First-principles data

As2Se3 with an amorphous structure, one NH3 molecule, diffusion bottleneck in a single cell, its center 2.09 Å from the closest atom of the guest-free glass, closest contact d(N–As) = 2.48 Å by r²SCAN+rVV10 (remark: not checked against measurements; a learned potential made the glass; a lower path may be missing; counted from a lower form of the glass) => bottleneck energy of the easiest diffusion path through the glass, relative to the most stable site 0.73 eV